We ran PBEsol ΔSCF on r2SCAN+rVV10 geometries on a surface Cl atom (bonded to Si; 0.2 Å below the adsorbate-free surface's top heavy atom) beside reacted Zr(NMe2)4 (split into C6H18ClN3Zr (with Cl from the slab, with no bond to the surface) and C2H6N (on Si)) on silicon (100) surface in the 2×1 reconstruction with one chlorine atom bonded to each dimer atom (areal coverage of 0.85 per square nanometer) (remark: its lab check passed, but had no case like this; other products may be lower) and found that its chlorine 2p3/2 ionisation energy referred to the adsorbate-free surface's vacuum level after calibration against a single measured line is 204.45 eV.
When w-GaN with 2.08% As on the anion sublattice (no applied stress or strain, Ga48N47As cell, mono-domain) is calculated with r2SCAN+rVV10 (remark: this method missed its lab check), the piezoelectric coefficient d33 is 2.6 pm/V, the piezoelectric coefficient d31 is -1.3 pm/V, the piezoelectric coefficient d15 is -3.1 pm/V and the d33,f (clamped film, along c) is 1.91 pm/V.
When the ligand transfer F* + BCl3 → Cl* + BFCl2, which hands Cl to a top Zr atom (originally bonded to 5 F and 3 O) on surface-fluorinated monoclinic ZrO2(-111) (F coverage: 18.0 atoms/nm²) (surface unit cell of 1.33 nm²) is calculated with r2SCAN+rVV10 (remark: not checked against measurements; the starting site has a lower form; the surface is metastable, as it has a lower form), the adsorption energy E_ads prior to reaction, with negative values for exothermic adsorption is -0.44 eV, the reaction energy ΔE = E(separated products) − E(separated reactants) is -0.20 eV and the reaction energy before product desorption, relative to the separated reactants is -0.05 eV.
When GaN (wurtzite), Zr content 12.5% of cation sites, compensating cation vacancies 4.17% of cation sites (unstressed, disorder represented by a single Ga40Zr6N48 quasirandom cell) is calculated with DFT-r2SCAN (remark: the same calculation in r2SCAN+rVV10 missed its lab check), the εxx^∞ (x ⊥ c) is 5.69 and the electronic dielectric constant along [0001] is 5.82.
When one In interstitial in carbon-doped oxide (SiCOH) with a methyl-to-Si ratio of 1/3 (EF at midgap) is calculated with PBEsol on r2SCAN geometries (remark: not checked against measurements; the glass is a bond-switching model), the energetically favoured charge state is 1 e.
When the gas-phase reaction Nb(NH2)5 → Nb(NH2)4 + NH2 is calculated with a collision-limit estimate on CCSD(T)//PBE0-D3(BJ) (remark: not checked against measurements), the log10 of an upper bound on the high-pressure rate constant in s⁻¹ at 200 °C is -12.2, the log10 of an upper bound on the high-pressure rate constant in s⁻¹ at 300 °C is -6.9 and the log10 of an upper bound on the high-pressure rate constant in s⁻¹ at 400 °C is -3.1.
When the reaction Ti(N(CH3)2)4* → Ti(N(CH3)2)3* + N(CH3)2* on Al-terminated γ-TiAl(110) is calculated with harmonic transition-state theory on r2SCAN+rVV10//rev-vdW-DF2 (remark: the same calculation in rev-vdW-DF2 missed its lab check on barriers; the slab's lower magnetic state isn't used), the 200 °C forward rate constant, log10(k/s⁻¹) is 10.9, the 300 °C forward rate constant, log10(k/s⁻¹) is 11.1, the 400 °C forward rate constant, log10(k/s⁻¹) is 11.2, the log10 of the reverse reaction rate per site in s⁻¹ at unit coverages and 300 °C is -0.5 and the log10 of the reaction probability per incident gas molecule at 300 °C is 0.0.
When the gas-phase dissociative ionization e⁻ + GaMe(NH2)2 → GaMe(NH2)⁺ + NH2 + 2 e⁻ is calculated with ωB97M-V//ωB97X-D3(BJ) (remark: not checked against measurements), the thermochemical threshold at 0 K is 10.11 eV.
We ran ωB97M-V without VV10//ωB97X-D3(BJ) on gaseous SiCl2(C2H4) (name: dichloro(ethylene)silicon) (remark: not checked against measurements) and found that its mean static electronic polarisability is 11.2 Å3.
When a surface O atom (bonded to 3 Si; 3.7 Å below the adsorbate-free surface's top heavy atom) beside reacted CO2 (inserted into a surface Si-O bond) on dried amorphous SiO2, with strained, exposed Si and 1.4 free OH per nm² (coverage 0.69 per nm²) is calculated with r2SCAN ΔSCF on r2SCAN+rVV10 geometries (remark: its lab check passed, but had no case like this; one small patch, and a learned potential made the glass; the surface is metastable, as it has a lower form; other products may be lower), the oxygen 1s ionisation energy referred to the adsorbate-free surface's vacuum level after calibration against a single measured line is 539.04 eV, the O 1s chemical shift referenced to the substrate's own O 1s line is 0.87 eV, the O 1s core-level shift excluding final-state screening, relative to the same line of the substrate is 1.35 eV and the core-hole screening contribution to the O 1s BE shift relative to the substrate signal is -0.48 eV.
We ran ωB97M-V//ωB97X-D3(BJ) on the gas-phase ion-pair formation e⁻ + RuH2(CO)2 → RuH(CO)2⁺ + H⁻ + e⁻ (remark: not checked against measurements) and found that its thermochemical threshold at 0 K is 9.48 eV.
When the gas-phase reaction Ru(C2H5)Cp(CO) + Si(CH3)(OSiH3)3 → Ru(Si(OSiH3)3)(C2H5)(CH3)Cp(CO) (second reactant: a molecular model of a methyl; surface modeled: a low-k organosilicate) is calculated with ωB97M-V//ωB97X-D3(BJ) (remark: not checked against measurements), the molar reaction enthalpy ΔrH at T = 298 K is 3.4 kJ/mol, the ΔG of reaction at 100 °C and 1 bar is 83.6 kJ/mol, the ΔG of reaction at 200 °C and 1 bar is 105.3 kJ/mol, the ΔG of reaction at 300 °C and 1 bar is 126.8 kJ/mol and the ΔG of reaction at 400 °C and 1 bar is 148.2 kJ/mol.
We ran r2SCAN+rVV10//rev-vdW-DF2 on the reaction cyclo[CH2CH2CH2CH2CH]* → cyclo[CH2CH2CH2CHCH]* + H* on Co(0001) (remark: not checked against measurements) and found that its reaction energy with each species adsorbed separately is -0.38 eV.
We ran HSE06 on r2SCAN geometries on an O atom (bonded to 1 In, 1 Ga and 2 Zn; 2.76 Å from the defect) at an O vacancy holding one H (charge +1; as H on metal; the missing O was bonded to 1 In, 1 Ga and 2 Zn; nearest metals Ga at 1.9 Å, Zn at 2.0 Å, Zn at 2.4 Å, In at 2.8 Å and Zn at 3.6 Å) in amorphous In-Ga-Zn-O (In:Ga:Zn = 1:3:6) (remark: such values missed their lab check; a learned potential made the glass) and found that its nuclear quadrupole coupling constant C_Q of ¹⁷O is -2.49 MHz.
We ran r2SCAN+rVV10 on SiH2(NEt2)2 adsorbed on bare W(110) (non-dissociative adsorption, θ = 0.67 nm⁻²) (remark: at best metastable, as a reacted form is lower in r2SCAN+rVV10) and found that its adsorbate charge state from Bader charge analysis (net charge, electron gain negative) is -0.58 e and its ΔΦ_ads is -1.07 eV.
When the reaction H2O(g) → O(surface) + H2(g) on O-covered diamond(100) at 1.0 O atoms/nm², starting from the clean (2×1) symmetric-dimer surface (surface unit cell of 1.01 nm²) is calculated with r2SCAN+rVV10 (remark: this method missed its lab check on metals; r2SCAN+rVV10's magnetism here may be an artefact), the coverage-averaged reaction energy, 0 → this coverage is 0.22 eV.
When the formation of BClI⁺ by gas-phase elimination of atomic I from the rearranged molecular ion BClI2⁺ is calculated with ωB97M-V//ωB97X-D3(BJ) (remark: not checked against measurements), the 0 K dissociation energy is 0.92 eV.
When the gas-phase ligand exchange NbI5 + AlCl3 → NbClI4 + AlCl2I is calculated with r2SCAN-D4//ωB97X-D3(BJ) (remark: not checked against measurements), the molar reaction enthalpy ΔrH at T = 298 K is 0.2 kJ/mol.
We ran r2SCAN + SOC on tetragonal Li4RhH5 (I4/mmm, No. 139) (crystal structure from r2SCAN) and found that its Fermi velocity averaged over the Fermi surface is 6.73 ×10⁵ m/s.
When free-standing α-Al2O3 in the corundum structure (R-3c, (11-20) slab, thickness = 8 cation layers) (hkl relative to a 4.8 Å × 4.8 Å × 13.0 Å cell, unpassivated) is calculated with r2SCAN+rVV10 (remark: not checked against measurements; the k-mesh can miss a band edge), the E_vac − E_CBM(bulk) averaged over both faces is 1.63 eV.
We ran DFT-HSE06 on the O_i–H_i pair in ferroelectric orthorhombic hafnium oxide (charge 0, spin 1/2, about C1 symmetry, nucleus: Hf with 7 O at 2.02 to 2.24 Å, 2.08 Å from the atom with the most spin) (remark: this charge is never the stable one; the electron may be partly the host's own; the isotropic part lacks core polarization) and found that its smallest-magnitude principal value of the ¹⁷⁷Hf hyperfine tensor is -21.8 MHz, its ¹⁷⁷Hf A-tensor eigenvalue of intermediate magnitude is -23.0 MHz and its hafnium-177 hyperfine interaction tensor eigenvalue farthest from zero is -24.1 MHz.
We ran r2SCAN+rVV10 on a regular In-O bond near the interface of amorphous HfO2 on amorphous In2O3 (0.5 Å into the amorphous In2O3 from interface 1, total charge 0, reaction: among the atoms of In-O + H2, a step that breaks In-O, In-O, In-O, In-O, In-O, In-O and H-H and forms In-O, In-O, In-O, In-H, In-H, In-O, In-O, In-O and O-H) (remark: one path at one site in one model; a more direct path may be much lower; not checked against measurements) and found that its Ea,fwd is 0.84 eV and its reverse barrier is 1.50 eV.
When an isolated neutral Ca–Ta atom pair (state: lowest found, energy reference: free atoms) is calculated with scalar-relativistic Hartree-Fock (remark: not checked against measurements; lacks spin-orbit coupling, which matters here), the interaction energy at a separation of 1.6 Å is 14.70 eV, the interaction energy at a separation of 1.8 Å is 7.470 eV, the interaction energy at a separation of 2 Å is 3.972 eV, the interaction energy at a separation of 2.2 Å is 2.115 eV and the interaction energy at a separation of 2.4 Å is 1.043 eV.
We ran RPBE ΔSCF on r2SCAN+rVV10 geometries on a C atom (bonded to 3 H and Pt, and to 2 Mo of the surface) of intact adsorbed Pt(MeCp)Me3 on adsorbate-free Mo (110) facet (areal coverage of 0.89 per square nanometer) (remark: not checked against measurements; partly dissociated, with a bond stretched by over 18%) and found that its C 1s binding energy shift relative to C bonded to 3 H and Pt in gas-phase MeCpPtMe3, with the work function of the adsorbate-free surface added is -0.80 eV.
When the dissociation step *Ti(C6H6)(NH2) → *Ti(C6H6) + *NH2 on the (100) facet of TiN terminated by both N and Ti is calculated with RPBE//rev-vdW-DF2, the reaction barrier measured from the adsorbed reactant is 1.38 eV.
When aqueous-phase oxidation by the HO2⁻ anion of the Ge–H bond in SiGe modeled as a GeH(SiH3)F–H cluster (explicit solvation by 3 extra waters, 1 molar etchant, oxidation in more than one elementary step) is calculated with LC-ωPBE-D3(BJ)/SMD//B3LYP-D4 (remark: this method missed its lab check), the Gibbs free energy of association of the separated reactants into the reactant complex at 25 °C is 18.3 kJ/mol, the free energy of the adduct intermediate relative to the isolated reactants at 25 °C is -15.9 kJ/mol, the ΔG‡ of TS2 for H transfer with O–H formation, Ge–H cleavage and O–O cleavage at 25 °C, measured from the separated reactants is 130.3 kJ/mol and the free energy of the product complex with respect to the isolated reactants at 25 °C is -386.9 kJ/mol.
We ran PBEsol ΔSCF on HSE06 geometries on an O atom (bonded to 2 Si at 1.60 Å with an angle of 149°; 5.2 Å into the amorphous SiO2 from the interface) in a stack of SiO2 on Si(001) under 1.5% biaxial tension (remark: atoms' shifts narrowly missed their lab check; one small model of the interface) and found that its core-level shift (CLS) of O 1s from its mean binding energy at interior sites of the amorphous SiO2 is -0.14 eV, its initial-state contribution to the O 1s core-level shift relative to the mean line inside the amorphous SiO2 is -0.20 eV and its core-hole screening contribution to the O 1s shift with respect to the average line in the interior of the amorphous SiO2 is 0.06 eV.
We ran ωB97X-D3(BJ) on gaseous MoI2⁺ (quartet, cation of: molybdenum diiodide) and found that its vibrational wavenumber in the harmonic approximation (mode 1 out of 3, lowest first) is 42 cm⁻¹, its vibrational wavenumber in the harmonic approximation (mode 2 out of 3, lowest first) is 256 cm⁻¹ and its vibrational wavenumber in the harmonic approximation (mode 3 out of 3, lowest first) is 327 cm⁻¹.
We ran LAK on hexagonal CaZnSn (P63/mmc, No. 194) (crystal structure from r2SCAN) and found that its Fermi velocity averaged over the Fermi surface is 5.75 ×10⁵ m/s.
We ran RPBE//rev-vdW-DF2 on the reaction [RuCl2(CO)3]2(g) + 26/3 SiH2I2(g) → Ru2Si3(s) + 13/3 SiI4(g) + 4/3 SiHCl3(g) + 6 CO(g) + 8 H2(g) (remark: this method missed its lab check, putting depositions too far uphill) and found that its reaction energy without zero-point or thermal corrections is 0.01 eV, its ΔrG at 200 °C, pi = 1 bar for every gas is -5.99 eV, its ΔrG at 300 °C, pi = 1 bar for every gas is -7.10 eV and its ΔrG at 400 °C, pi = 1 bar for every gas is -8.22 eV.
We ran DFT (LDA) on gallium-doped Hf0.5Zr0.5O2, monoclinic P21/c polymorph, 6.25% cation-site substitution, 1.56% of O sites vacant as compensation (unstressed, disorder represented by a single Hf15Zr15Ga2O63 quasirandom cell) (remark: not checked against measurements) and found that its shortest axis of the pseudocubic unit cell is 5.068 angstrom, its median of the three pseudocubic lattice parameters is 5.130 angstrom and its longest pseudocubic lattice constant is 5.233 angstrom.
We ran DFT-HSE06 on Sb_Si in β-silicon nitride (P63/m, No. 176) (lowest formation energy configuration for each q) (remark: not checked against measurements) and found that its relaxation volume for q = +1, EF at the VBM is 9.6 Å3, its relaxation volume ΔV_rel of the +1 charge state, Fermi energy at the conduction band edge is 11.9 Å3, its dE_f/dε_∥ ((001) biaxial strain, tension positive, charge state +1, EF = E_VBM) is -239 meV/%, its lowest slope of formation energy vs. tensile strain among defect orientations, uniaxial stress along [100], charge +1, Fermi level at the valence band maximum is -82 meV/% and its maximum strain derivative of the defect formation energy over orientations, uniaxial tension along [100], charge state +1, Fermi level at the VBM is -60 meV/%.